Relaxed structures from a DFT study of interstitial H in amorphous Ga-Sn oxide (Ga:Sn = 1:1)

They can include metastable forms and reference structures, such as a clean host or a free molecule. Learned potentials proposed many of the starting structures, and made any amorphous part.

A periodic cell (Ga28HO98Sn28, charge +1), relaxed in r2SCAN:
155
Lattice="12.3855 0 0 0 12.3855 0 0 0 12.3855" pbc="T T T"
O 9.152 8.933 0.116
O 5.822 1.18 0.225
O 1.337 1.899 0.243
O 9.338 12.171 0.152
H 8.772 0.53 0.437
O 8.653 2.229 0.449
O 3.881 3.383 0.437
O 11.998 4.189 0.487
O 6.814 11.039 0.473
O 11.226 6.677 0.557
Sn 0.027 0.49 0.758
O 7.616 6.525 0.779
Ga 8.574 10.548 0.85
O 1.476 11.309 0.987
Sn 10.373 3.171 1.118
Ga 5.159 12.024 1.098
Ga 0.409 5.703 1.232
O 2.889 8.865 1.271
Sn 6.916 2.341 1.385
Ga 4.138 7.588 1.439
Ga 10.169 7.96 1.464
Sn 2.584 2.429 1.799
O 3.626 5.846 1.798
O 3.823 0.831 1.928
O 11.532 11.546 1.982
O 1.546 4.14 2.063
O 11.813 8.749 2.097
O 11.152 1.649 2.178
Ga 0.45 10.243 2.177
Ga 7.197 7.268 2.374
O 5.581 8.17 2.542
O 4.622 10.917 2.479
O 8.557 8.485 2.601
O 9.027 10.908 2.582
O 8.237 1.172 2.775
O 9.307 3.808 2.777
O 1.439 0.921 2.865
O 0.849 6.389 2.883
Sn 10.079 0.143 3.095
O 6.372 3.078 3.122
O 10.448 6.757 3.081
O 3.518 3.329 3.418
Sn 2.532 5.277 3.417
Sn 3.058 11.924 3.397
O 1.718 10.242 3.522
Ga 12.007 7.6 3.568
Ga 5.311 9.669 3.641
O 7.567 6.11 3.753
Sn 9.463 5.377 4.036
Sn 8.13 2.58 4.22
O 3.336 7.048 4.237
Sn 8.721 9.661 4.257
Ga 0.6 0.907 4.539
O 10.712 9.361 4.492
O 6.771 10.414 4.472
O 4.472 0.473 4.594
O 11.43 12.264 4.627
Sn 4.875 2.567 4.677
O 4.02 9.943 4.902
O 9.838 1.881 5.037
Sn 2.387 8.87 5.015
O 8.848 11.742 4.967
O 0.523 8.032 5.075
O 0.571 2.611 5.197
O 1.996 12.264 5.222
O 6.726 1.661 5.346
O 8.2 4.274 5.305
O 5.242 4.574 5.323
O 10.91 4.867 5.252
Ga 6.804 5.583 5.42
O 2.394 4.937 5.502
O 8.374 8.244 5.633
O 5.795 7.176 5.878
Sn 6.996 12.034 5.877
Ga 10.108 0.156 6.148
O 3.465 2.289 6.112
Sn 11.125 3.095 6.134
Sn 3.995 6.176 6.05
Sn 11.762 9.578 6.123
Ga 1.868 3.379 6.433
Sn 3.449 0.292 6.545
O 1.288 9.937 6.55
O 2.796 7.696 6.693
O 11.459 1.163 6.969
O 10.393 10.808 6.998
O 5.412 12.294 7.072
Sn 7.123 8.194 7.171
O 8.45 0.398 7.333
O 7.458 5.866 7.349
O 7.138 10.371 7.269
O 0.122 3.691 7.441
Ga 1.164 7.54 7.538
O 11.718 8.073 7.45
O 9.534 3.209 7.551
O 3.521 10.89 7.692
O 2.033 0.823 8.036
Ga 8.971 4.908 7.95
O 4.464 5.572 7.961
Ga 5.359 10.593 8.062
O 2.666 3.469 8.158
O 10.498 5.864 8.179
Ga 8.205 2.014 8.26
O 6.603 2.933 8.253
O 1.313 5.899 8.365
O 5.487 8.681 8.436
O 8.703 8.597 8.451
Ga 1.995 10.358 8.527
Sn 12.373 0.571 8.607
Sn 9.212 10.724 8.646
Ga 12.117 4.978 8.69
O 0.282 11.014 8.799
Sn 6.131 4.783 8.895
O 1.554 8.618 8.976
Ga 2.938 4.994 9.076
Sn 10.478 7.733 9.06
O 10.471 0.028 9.246
Ga 2.406 2.204 9.433
O 8.11 4.633 9.608
O 10.6 9.606 9.796
O 5.474 11.341 9.767
O 0.645 1.869 9.943
O 6.466 6.542 10.019
O 8.722 1.795 10.096
O 3.189 6.43 10.201
O 12.007 6.936 10.207
O 8.236 11.199 10.244
O 3.903 1.527 10.347
O 4.7 4.212 10.28
O 11.587 4.327 10.314
Sn 4.896 7.758 10.296
O 2.354 11.225 10.291
Ga 3.937 12.091 10.431
Ga 12.09 10.403 10.516
O 9.457 6.834 10.597
Sn 1.495 7.584 10.705
O 2.084 3.971 10.752
O 3.33 8.818 10.848
Ga 10.107 0.575 10.968
Ga 6.675 10.728 11.028
Sn 8.32 3.422 11.143
O 6.445 8.881 11.156
Ga 4.926 2.69 11.443
Ga 0.35 3.155 11.361
Ga 10.841 5.722 11.401
Sn 7.825 7.47 11.487
O 11.76 11.905 11.474
O 0.749 9.28 11.565
O 11.115 1.936 11.918
O 6.546 3.549 12.083
Sn 3.395 5.229 12.111
O 4.211 11.331 12.097
O 9.528 4.556 12.193
O 4.745 6.82 12.19
Sn 2.581 10.143 12.168
O 1.622 6.292 12.29

A periodic cell (Ga28HO98Sn28, charge +1), relaxed in HSE06:
155
Lattice="12.3855 0 0 0 12.3855 0 0 0 12.3855" pbc="T T T"
O 9.141 8.925 0.134
O 9.326 12.171 0.13
O 1.335 1.9 0.249
O 5.82 1.175 0.256
H 8.776 0.531 0.429
O 8.648 2.234 0.439
O 3.906 3.405 0.443
O 11.997 4.18 0.512
O 6.818 11.024 0.452
O 11.192 6.661 0.577
Sn 0.039 0.49 0.762
O 7.592 6.539 0.791
Ga 8.571 10.549 0.85
O 1.476 11.301 0.979
Sn 10.371 3.163 1.098
Ga 5.164 12.017 1.099
Ga 0.382 5.712 1.235
O 2.92 8.889 1.267
Sn 6.917 2.346 1.367
Ga 4.155 7.608 1.447
Ga 10.163 7.969 1.482
Sn 2.599 2.434 1.784
O 3.622 5.88 1.833
O 3.785 0.819 1.892
O 1.618 4.171 1.994
O 11.553 11.551 1.989
O 11.145 1.637 2.144
O 11.817 8.743 2.112
Ga 0.459 10.238 2.179
Ga 7.202 7.282 2.394
O 4.623 10.946 2.502
O 5.587 8.186 2.556
O 8.554 8.503 2.614
O 9.041 10.916 2.577
O 8.275 1.177 2.768
O 9.318 3.8 2.755
O 1.432 0.945 2.857
O 0.809 6.326 2.915
Sn 10.088 0.145 3.078
O 6.378 3.051 3.103
O 10.424 6.77 3.106
O 3.511 3.324 3.421
Sn 2.53 5.276 3.425
Sn 3.031 11.945 3.361
O 1.742 10.246 3.51
Ga 12.001 7.581 3.571
Ga 5.309 9.689 3.652
O 7.576 6.118 3.762
Sn 9.454 5.352 4.014
Sn 8.121 2.56 4.212
O 3.313 7.034 4.261
Sn 8.715 9.681 4.26
Ga 0.594 0.92 4.528
O 10.693 9.38 4.521
O 6.774 10.449 4.457
O 4.42 0.502 4.564
O 11.413 12.302 4.613
Sn 4.862 2.571 4.686
O 4.029 9.898 4.925
Sn 2.38 8.873 5.03
O 8.846 11.736 4.977
O 9.824 1.897 5.055
O 0.517 8.058 5.053
O 0.561 2.608 5.21
O 10.877 4.858 5.248
O 1.985 12.264 5.195
O 6.706 1.634 5.307
O 8.182 4.257 5.268
O 5.237 4.565 5.318
Ga 6.8 5.573 5.419
O 2.405 4.921 5.498
O 8.33 8.275 5.62
O 5.791 7.15 5.904
Sn 7.009 12.028 5.889
Ga 10.104 0.164 6.142
O 3.467 2.282 6.138
Sn 11.115 3.101 6.132
Sn 3.988 6.171 6.061
Sn 11.757 9.557 6.134
Ga 1.862 3.382 6.44
Sn 3.449 0.271 6.497
O 1.271 9.941 6.545
O 2.773 7.68 6.688
O 11.445 1.172 6.984
O 10.414 10.818 7.011
O 5.397 12.28 7.032
Sn 7.115 8.21 7.167
O 8.449 0.408 7.32
O 7.468 5.856 7.346
O 7.106 10.365 7.254
O 0.11 3.71 7.421
O 9.541 3.225 7.549
O 11.731 8.062 7.459
Ga 1.174 7.522 7.574
O 3.517 10.891 7.672
O 2.017 0.781 7.991
Ga 8.978 4.916 7.965
O 4.455 5.548 7.953
Ga 5.348 10.584 8.051
Ga 8.217 2.022 8.247
O 6.63 2.949 8.223
O 2.619 3.463 8.193
O 10.506 5.864 8.21
O 1.322 5.895 8.413
O 8.737 8.607 8.414
O 5.502 8.668 8.447
Ga 1.998 10.37 8.526
Sn 12.355 0.577 8.611
Ga 12.131 4.972 8.695
Sn 9.256 10.705 8.658
O 0.297 11.038 8.824
Sn 6.139 4.783 8.864
O 1.561 8.631 8.982
Sn 10.487 7.731 9.068
Ga 2.982 4.946 9.157
O 10.478 0.022 9.263
Ga 2.433 2.088 9.339
O 8.102 4.629 9.608
O 10.625 9.601 9.796
O 5.481 11.327 9.759
O 0.682 1.878 9.924
O 6.454 6.521 10.035
O 8.737 1.806 10.083
O 4.703 4.184 10.201
O 3.19 6.441 10.214
O 12.002 6.967 10.234
O 8.232 11.165 10.211
O 3.899 1.516 10.346
O 11.629 4.344 10.332
Sn 4.889 7.729 10.314
O 2.384 11.224 10.288
Ga 3.966 12.08 10.448
Ga 12.103 10.413 10.528
O 9.448 6.85 10.6
Sn 1.504 7.589 10.7
O 2.098 4.064 10.855
O 3.342 8.815 10.853
Ga 10.121 0.593 10.975
Ga 6.684 10.697 11.01
Sn 8.318 3.416 11.128
O 6.447 8.853 11.156
Ga 4.902 2.732 11.415
Ga 0.389 3.169 11.372
Ga 10.838 5.732 11.398
Sn 7.818 7.454 11.497
O 11.768 11.913 11.487
O 0.771 9.289 11.556
O 11.125 1.944 11.905
O 6.547 3.519 12.048
O 4.219 11.316 12.104
O 9.534 4.54 12.165
Sn 3.32 5.251 12.201
O 4.713 6.798 12.206
Sn 2.589 10.141 12.162
O 1.602 6.372 12.335

A periodic cell (Ga28O98Sn28), relaxed in r2SCAN:
154
Lattice="12.3855 0 0 0 12.3855 0 0 0 12.3855" pbc="T T T"
O 5.806 1.182 0.206
O 1.395 1.967 0.204
O 9.093 8.935 0.151
O 3.883 3.429 0.438
O 9.502 12.199 0.392
O 8.717 2.32 0.462
O 12.023 4.277 0.478
O 6.799 11.05 0.484
O 11.204 6.753 0.558
Sn 0.14 0.534 0.752
O 7.542 6.526 0.784
Ga 8.604 10.648 0.766
O 1.606 11.341 1.031
Sn 10.416 3.236 1.114
Ga 5.16 12.03 1.098
Ga 0.376 5.805 1.246
O 2.87 8.877 1.253
Sn 6.982 2.261 1.363
Ga 4.121 7.602 1.438
Ga 10.129 7.989 1.505
Sn 2.607 2.489 1.788
O 3.597 5.87 1.811
O 3.806 0.853 1.893
O 11.66 11.532 1.917
O 11.224 1.693 2.139
O 1.524 4.167 2.09
O 11.786 8.763 2.14
Ga 0.52 10.188 2.118
Ga 7.173 7.257 2.397
O 5.557 8.174 2.542
O 4.564 10.917 2.456
O 9.036 10.819 2.578
Sn 10.059 0.117 2.707
O 8.572 8.408 2.67
O 1.406 0.977 2.8
O 8.237 1.151 2.772
O 9.353 3.79 2.823
O 0.839 6.447 2.905
O 6.374 3.018 3.094
O 10.469 6.7 3.09
Sn 2.988 11.948 3.319
O 3.519 3.356 3.422
Sn 2.503 5.306 3.434
O 1.723 10.213 3.518
Ga 11.959 7.63 3.629
Ga 5.266 9.679 3.63
O 7.531 6.078 3.763
Sn 9.439 5.369 4.073
Sn 8.11 2.556 4.225
O 3.321 7.049 4.267
Sn 8.688 9.67 4.275
Ga 0.494 0.941 4.446
O 6.73 10.415 4.422
O 10.686 9.306 4.541
O 11.29 12.343 4.455
O 4.399 0.469 4.552
Sn 4.86 2.558 4.673
O 4.016 9.919 4.937
Sn 2.371 8.875 5.043
O 8.753 11.675 5.05
O 0.514 8.023 5.128
O 1.905 12.295 5.137
O 9.745 1.91 5.168
O 0.503 2.615 5.191
O 6.69 1.631 5.34
O 8.158 4.251 5.321
O 5.215 4.557 5.341
O 10.847 4.884 5.349
Ga 6.777 5.568 5.441
O 2.359 4.941 5.514
O 8.333 8.238 5.639
O 5.77 7.158 5.9
Sn 6.941 12.003 5.903
Ga 10.101 0.148 6.023
O 3.415 2.278 6.092
Sn 3.969 6.169 6.08
Sn 11.074 3.085 6.183
Sn 11.734 9.587 6.161
Ga 1.828 3.373 6.421
Sn 3.381 0.264 6.468
O 1.256 9.979 6.553
O 2.776 7.703 6.722
O 11.427 1.124 6.969
O 10.416 10.866 7.027
O 5.333 12.312 7.051
Sn 7.092 8.21 7.182
O 6.984 10.333 7.214
O 7.443 5.865 7.365
O 8.398 0.328 7.453
O 0.098 3.684 7.456
O 11.694 8.093 7.485
O 9.528 3.205 7.643
Ga 1.142 7.549 7.56
O 3.465 10.871 7.646
O 1.989 0.782 7.987
Ga 8.958 4.915 7.979
O 4.436 5.56 7.98
Ga 5.277 10.573 8.035
O 2.641 3.474 8.159
O 10.466 5.905 8.204
Ga 8.191 1.991 8.332
O 6.6 2.939 8.268
O 1.284 5.907 8.374
O 5.43 8.657 8.444
O 8.683 8.699 8.446
Ga 1.947 10.404 8.525
Sn 12.283 0.607 8.666
Ga 12.082 5.002 8.674
Sn 9.227 10.866 8.698
O 0.246 11.058 8.831
Sn 6.12 4.79 8.906
O 1.514 8.661 8.982
Ga 2.91 4.975 9.13
Sn 10.432 7.796 9.078
Ga 2.431 2.103 9.313
O 10.429 0.099 9.393
O 8.093 4.66 9.632
O 5.48 11.353 9.722
O 10.582 9.667 9.834
O 0.682 1.937 9.907
O 6.452 6.551 10.032
O 8.665 1.812 10.174
O 3.16 6.473 10.183
O 11.977 7.007 10.226
O 3.899 1.552 10.334
O 4.682 4.228 10.279
O 11.581 4.378 10.311
Sn 4.871 7.754 10.284
O 2.375 11.266 10.276
O 8.242 11.198 10.35
Ga 3.967 12.117 10.414
O 9.422 6.884 10.599
Ga 12.073 10.453 10.559
Sn 1.475 7.63 10.71
O 2.065 4.109 10.803
O 3.32 8.846 10.827
Ga 6.628 10.741 11.041
Ga 10.025 0.607 11.177
Sn 8.33 3.479 11.181
O 6.401 8.895 11.158
Ga 0.364 3.211 11.343
Ga 10.839 5.787 11.397
Ga 4.928 2.727 11.453
Sn 7.797 7.505 11.519
O 11.892 12.007 11.455
O 0.753 9.336 11.596
O 11.154 2.019 11.907
O 6.548 3.54 12.1
Sn 3.342 5.266 12.127
Sn 2.615 10.168 12.145
O 4.264 11.328 12.061
O 9.542 4.642 12.207
O 4.705 6.833 12.188
O 1.608 6.397 12.328

A periodic cell (Ga28HO98Sn28, charge -1), relaxed in r2SCAN:
155
Lattice="12.3855 0 0 0 12.3855 0 0 0 12.3855" pbc="T T T"
O 9.605 12.036 0.116
O 8.999 8.918 0.201
O 5.891 1.195 0.315
O 1.3 1.875 0.295
H 11.061 9.941 0.322
O 8.772 2.197 0.375
O 12.025 4.346 0.449
Sn 12.259 0.48 0.503
O 3.793 3.426 0.51
O 11.23 6.835 0.514
O 6.824 11.08 0.561
O 7.54 6.522 0.754
Ga 8.618 10.668 0.847
O 1.446 11.299 0.835
Sn 10.472 3.176 1.094
Ga 5.09 12.052 1.07
Ga 0.414 5.89 1.163
O 3.041 8.964 1.153
Ga 4.173 7.588 1.362
Sn 7.116 2.226 1.458
Ga 10.23 8.064 1.526
O 3.558 5.874 1.699
Sn 2.52 2.395 1.845
O 3.767 0.784 1.88
O 11.682 11.654 2.027
Ga 0.535 10.272 2.117
O 11.187 1.672 2.2
O 1.436 4.064 2.21
O 11.84 8.806 2.274
Ga 7.282 7.269 2.377
O 5.651 8.165 2.486
O 4.697 10.955 2.497
O 9.193 10.869 2.618
O 8.682 8.435 2.708
O 8.331 1.151 2.835
O 9.344 3.787 2.766
O 0.931 6.521 2.79
O 1.57 0.9 3.072
O 6.456 3.036 3.138
O 10.572 6.726 3.132
Sn 10.197 0.15 3.152
O 3.588 3.352 3.369
Sn 2.525 5.286 3.353
O 1.781 10.223 3.485
Sn 3.125 11.898 3.464
Ga 5.413 9.666 3.587
O 7.66 6.093 3.743
Ga 12.058 7.632 3.743
Sn 9.559 5.338 4.042
O 3.455 7.011 4.131
Sn 8.181 2.58 4.271
Sn 8.893 9.663 4.328
O 6.873 10.37 4.486
O 4.526 0.497 4.593
Sn 4.903 2.589 4.646
Ga 0.696 0.827 4.694
O 10.9 9.376 4.72
O 4.082 9.908 4.814
O 11.491 12.232 4.825
Sn 2.474 8.778 4.914
O 8.921 11.781 4.986
O 9.887 1.886 5.116
O 0.775 7.618 5.174
O 8.256 4.278 5.332
O 5.306 4.585 5.289
O 10.955 4.77 5.283
O 6.744 1.661 5.351
O 0.567 2.498 5.394
Ga 6.875 5.58 5.398
O 2.07 12.172 5.391
O 2.451 4.94 5.457
O 8.471 8.259 5.691
O 5.876 7.184 5.797
Sn 7.048 12.023 5.833
Sn 4.073 6.187 5.951
O 3.458 2.305 6.064
Ga 10.034 0.275 6.32
Sn 11.137 3.063 6.313
Ga 1.889 3.419 6.415
O 1.345 9.711 6.401
Sn 11.787 10.031 6.4
Sn 3.568 0.318 6.605
O 2.962 7.697 6.658
O 5.476 12.178 7.006
O 10.142 10.894 7.108
Ga 1.116 7.719 7.213
Sn 7.163 8.138 7.166
O 8.322 0.531 7.306
O 11.295 1.225 7.34
O 7.482 5.932 7.347
O 7.24 10.377 7.342
O 11.617 8.279 7.414
O 0.154 3.841 7.461
O 9.456 3.264 7.635
O 3.504 10.771 7.586
O 4.497 5.607 7.901
Ga 8.952 4.981 8.008
Ga 5.324 10.514 8.009
O 6.463 3.071 8.056
O 2.669 3.547 8.145
O 10.473 5.95 8.144
O 0.332 11.29 8.077
Ga 8.018 2.126 8.203
O 1.254 6.092 8.221
O 5.524 8.639 8.364
O 3.004 0.819 8.473
Ga 1.943 10.418 8.507
O 8.629 8.563 8.578
Ga 12.107 5.117 8.695
Sn 8.964 10.64 8.725
Ga 2.832 5.214 8.763
O 1.477 8.668 8.821
Sn 6.062 4.795 8.954
Sn 10.5 7.807 9.042
Sn 11.981 0.405 9.149
O 10.041 12.349 9.421
Ga 2.532 2.37 9.566
O 8.051 4.596 9.63
O 5.391 11.378 9.641
O 0.711 1.902 9.814
O 10.588 9.678 9.815
O 6.484 6.566 9.98
Ga 3.816 12.282 9.997
O 8.232 1.831 10.116
O 3.191 6.404 10.089
O 12 6.942 10.154
Sn 4.902 7.75 10.238
O 2.32 11.235 10.212
O 11.566 4.374 10.281
O 4.793 4.198 10.442
O 7.945 11.219 10.354
Sn 1.518 7.615 10.528
O 9.455 6.873 10.598
O 3.869 1.597 10.697
O 2.047 3.958 10.738
O 3.341 8.843 10.662
Ga 9.039 0.326 10.943
O 6.374 8.899 11.14
O 12.13 11.912 11.06
Sn 8.266 3.506 11.245
Ga 6.265 10.761 11.182
Ga 0.344 3.167 11.326
Ga 11.619 10.132 11.302
Ga 10.846 5.76 11.412
Sn 7.825 7.542 11.512
O 0.85 9.197 11.532
Ga 4.98 2.689 11.683
O 11.223 2.017 11.891
O 4.383 11.284 11.929
Sn 3.376 5.203 12.002
Sn 2.632 10.195 12.013
O 4.708 6.814 12.099
O 9.553 4.604 12.229
O 1.626 6.323 12.16
O 6.589 3.589 12.322

A periodic cell (Ga28HO98Sn28, charge -1), relaxed in HSE06:
155
Lattice="12.3855 0 0 0 12.3855 0 0 0 12.3855" pbc="T T T"
O 9.583 12.034 0.104
O 9.001 8.914 0.225
O 1.304 1.867 0.298
H 11.066 9.934 0.315
O 5.886 1.196 0.359
O 8.774 2.21 0.384
Sn 12.274 0.478 0.482
O 3.788 3.43 0.504
O 12.028 4.325 0.467
O 11.23 6.82 0.533
O 6.823 11.07 0.549
O 7.523 6.545 0.769
O 1.445 11.281 0.815
Ga 8.616 10.67 0.851
Sn 10.476 3.169 1.09
Ga 0.424 5.869 1.146
O 3.066 8.962 1.132
Ga 5.082 12.039 1.072
Ga 4.186 7.583 1.357
Sn 7.13 2.222 1.464
Ga 10.239 8.065 1.546
O 3.562 5.874 1.689
Sn 2.526 2.39 1.838
O 3.734 0.764 1.856
O 11.687 11.659 1.993
Ga 0.539 10.278 2.116
O 11.187 1.67 2.182
O 1.463 4.051 2.211
O 11.849 8.806 2.291
Ga 7.292 7.288 2.4
O 5.654 8.172 2.495
O 4.693 10.974 2.522
O 9.191 10.887 2.62
O 8.692 8.452 2.727
O 8.36 1.164 2.838
O 9.36 3.785 2.76
O 0.944 6.484 2.774
Sn 10.21 0.155 3.117
O 1.573 0.918 3.076
O 6.471 3.018 3.135
O 10.566 6.724 3.147
Sn 2.552 5.269 3.339
O 3.609 3.342 3.357
O 1.799 10.236 3.475
Sn 3.108 11.918 3.454
Ga 5.408 9.677 3.596
Ga 12.091 7.58 3.706
O 7.678 6.107 3.758
Sn 9.557 5.32 4.032
O 3.442 6.994 4.135
Sn 8.174 2.567 4.279
Sn 8.885 9.693 4.337
O 6.868 10.394 4.488
O 4.482 0.517 4.582
Sn 4.899 2.586 4.65
Ga 0.687 0.849 4.685
O 10.872 9.436 4.742
O 4.081 9.867 4.826
O 11.463 12.297 4.774
Sn 2.465 8.778 4.919
O 8.908 11.785 5.001
O 9.865 1.916 5.153
O 0.764 7.647 5.154
O 6.725 1.641 5.327
O 8.243 4.269 5.309
O 5.307 4.58 5.28
O 10.927 4.77 5.293
O 0.559 2.506 5.412
O 2.465 4.927 5.44
Ga 6.876 5.574 5.401
O 2.056 12.188 5.389
O 8.437 8.299 5.689
O 5.872 7.164 5.815
Sn 4.074 6.178 5.94
Sn 7.062 12.022 5.854
O 3.467 2.309 6.076
Ga 10.034 0.286 6.306
Sn 11.126 3.072 6.321
Ga 1.889 3.42 6.41
O 1.325 9.702 6.405
Sn 11.769 9.993 6.422
Sn 3.557 0.319 6.594
O 2.946 7.674 6.641
O 5.456 12.149 6.969
O 10.159 10.912 7.12
Ga 1.123 7.721 7.224
Sn 7.163 8.133 7.169
O 8.319 0.557 7.3
O 11.289 1.23 7.341
O 7.495 5.944 7.344
O 11.62 8.26 7.432
O 7.251 10.393 7.36
O 0.135 3.857 7.456
O 3.495 10.781 7.593
O 9.455 3.286 7.651
O 4.492 5.586 7.889
Ga 8.941 4.993 8.034
Ga 5.319 10.513 8.005
O 6.476 3.089 8.075
O 2.638 3.552 8.15
O 0.33 11.286 8.091
Ga 8.029 2.141 8.21
O 10.464 5.955 8.183
O 1.244 6.096 8.235
O 5.537 8.642 8.36
O 3.017 0.827 8.464
Ga 1.941 10.421 8.515
O 8.647 8.565 8.556
Ga 12.1 5.116 8.698
Ga 2.83 5.22 8.749
Sn 8.968 10.63 8.715
O 1.49 8.666 8.824
Sn 6.05 4.795 8.971
Sn 11.973 0.403 9.138
Sn 10.497 7.807 9.059
O 10.044 12.336 9.415
Ga 2.528 2.369 9.568
O 8.035 4.598 9.649
O 5.388 11.373 9.637
O 0.706 1.888 9.81
O 10.584 9.673 9.815
O 6.47 6.563 9.973
Ga 3.82 12.286 9.977
O 8.252 1.837 10.12
O 3.188 6.402 10.082
O 11.995 6.966 10.172
Sn 4.905 7.744 10.242
O 2.34 11.229 10.214
O 11.592 4.397 10.3
O 7.941 11.213 10.329
O 4.795 4.201 10.455
Sn 1.522 7.611 10.524
O 9.444 6.89 10.615
O 3.884 1.596 10.683
O 2.052 3.941 10.749
O 3.349 8.831 10.658
Ga 9.034 0.307 10.924
O 6.385 8.887 11.129
O 12.126 11.913 11.052
Sn 8.268 3.499 11.249
Ga 6.265 10.753 11.175
Ga 0.347 3.163 11.33
Ga 11.634 10.13 11.292
Ga 10.841 5.77 11.417
Sn 7.829 7.552 11.537
O 0.867 9.196 11.515
Ga 4.977 2.682 11.695
O 11.235 2.013 11.896
O 4.394 11.267 11.931
Sn 3.379 5.197 11.989
Sn 2.644 10.188 12.005
O 1.633 6.311 12.146
O 4.699 6.805 12.09
O 9.563 4.589 12.214
O 6.597 3.56 12.316

A periodic cell (Ga28HO98Sn28, charge +1), relaxed in r2SCAN:
155
Lattice="12.3855 0 0 0 12.3855 0 0 0 12.3855" pbc="T T T"
O 9.137 8.913 0.114
O 5.914 1.217 0.292
O 1.475 1.943 0.271
O 8.778 2.128 0.307
O 3.893 3.47 0.518
O 12.039 4.277 0.48
O 6.861 11.1 0.502
O 11.256 6.732 0.562
Sn 0.114 0.575 0.747
O 7.579 6.526 0.745
Ga 8.629 10.605 0.788
O 1.578 11.368 0.936
Sn 10.462 3.114 1.072
Ga 5.137 12.082 1.078
O 2.934 8.933 1.2
Ga 0.442 5.765 1.254
Sn 7.136 2.255 1.439
Ga 4.15 7.626 1.41
Ga 10.195 7.993 1.468
O 3.622 5.905 1.798
O 3.842 0.851 1.925
Sn 2.631 2.482 1.856
O 11.644 11.581 1.938
O 11.833 8.806 2.103
Ga 0.561 10.248 2.085
O 11.223 1.661 2.243
O 1.52 4.158 2.16
Ga 7.213 7.257 2.354
O 5.603 8.183 2.519
O 4.644 10.943 2.455
O 9.114 10.893 2.55
O 8.581 8.466 2.6
O 9.326 3.774 2.73
O 8.352 1.165 2.804
O 1.512 0.936 2.946
O 0.9 6.491 2.877
Sn 10.182 0.106 3.093
O 6.453 3.02 3.141
O 10.494 6.771 3.094
O 3.576 3.391 3.434
Sn 2.553 5.34 3.424
Sn 3.113 11.943 3.431
O 1.739 10.287 3.519
Ga 12.026 7.667 3.585
Ga 5.334 9.684 3.601
O 7.608 6.105 3.733
Sn 9.511 5.35 3.995
Sn 8.742 9.658 4.229
Sn 8.189 2.572 4.261
O 3.343 7.111 4.264
O 10.728 9.377 4.482
O 6.8 10.406 4.465
O 4.537 0.51 4.592
Ga 0.67 0.872 4.608
Sn 4.926 2.607 4.677
O 11.478 12.259 4.71
O 4.038 9.985 4.855
Sn 2.392 8.936 5.044
O 8.911 11.733 4.962
O 9.881 1.875 5.116
O 0.535 8.081 5.107
O 10.931 4.811 5.232
O 0.573 2.546 5.316
O 8.236 4.288 5.306
O 5.252 4.611 5.317
O 2.071 12.261 5.324
O 6.772 1.663 5.376
Ga 6.826 5.582 5.387
O 2.405 4.986 5.507
O 8.43 8.27 5.651
O 5.817 7.191 5.838
Sn 7.062 12.026 5.836
Sn 4.004 6.234 6.048
O 3.472 2.312 6.083
Sn 11.702 9.627 6.146
Ga 10.121 0.182 6.216
Sn 11.132 3.087 6.219
Ga 1.892 3.416 6.414
Sn 3.586 0.32 6.576
O 1.224 9.962 6.596
O 2.796 7.761 6.731
O 5.492 12.184 7.022
O 10.338 10.826 7.07
O 11.391 1.177 7.222
Sn 7.156 8.126 7.158
O 8.4 0.462 7.295
O 7.471 5.919 7.33
O 7.259 10.355 7.309
O 0.132 3.777 7.449
O 11.652 8.099 7.448
Ga 1.127 7.666 7.533
O 3.518 10.74 7.547
O 9.485 3.221 7.603
O 6.48 3.089 7.976
Ga 8.946 4.936 7.96
O 4.428 5.622 7.968
Ga 5.345 10.512 8.001
Ga 8.008 2.098 8.117
O 2.656 3.504 8.147
O 10.476 5.88 8.194
O 1.273 6.004 8.347
O 5.522 8.641 8.379
O 2.936 0.722 8.465
O 8.658 8.531 8.535
Ga 1.958 10.468 8.464
Sn 9.026 10.616 8.624
Ga 12.103 5.032 8.704
O 0.247 11.215 8.804
Sn 6.074 4.807 8.906
Ga 2.831 5.085 8.988
O 1.373 8.758 9.022
Sn 11.889 0.637 9.079
Sn 10.475 7.728 9.101
O 10.068 12.361 9.435
Ga 2.562 2.305 9.525
O 8.051 4.584 9.59
O 5.365 11.348 9.64
O 10.575 9.626 9.795
O 0.743 1.897 9.887
O 8.176 1.824 10.049
O 6.486 6.565 9.987
Ga 3.82 12.259 10.047
O 3.187 6.437 10.173
O 12.017 6.947 10.229
O 7.927 11.185 10.216
O 11.611 4.331 10.316
Sn 4.903 7.748 10.26
O 2.331 11.218 10.3
O 4.807 4.213 10.402
Ga 12.186 10.282 10.42
O 9.454 6.801 10.619
O 3.911 1.605 10.651
O 2.115 3.994 10.713
Sn 1.515 7.614 10.718
O 3.339 8.83 10.759
Ga 8.895 0.303 10.859
Ga 6.283 10.747 11.147
Sn 8.276 3.491 11.197
O 6.387 8.891 11.161
Ga 0.406 3.178 11.382
Ga 10.879 5.717 11.442
O 11.883 11.845 11.403
Sn 7.837 7.528 11.493
Ga 5.018 2.711 11.638
O 0.788 9.283 11.618
H 10.888 11.785 11.765
O 4.415 11.311 11.947
O 11.355 1.954 11.976
Sn 3.439 5.245 12.077
Sn 2.691 10.22 12.086
O 9.573 4.543 12.209
O 4.74 6.847 12.162
O 6.621 3.609 12.296
O 1.656 6.297 12.278
O 9.602 11.935 12.338
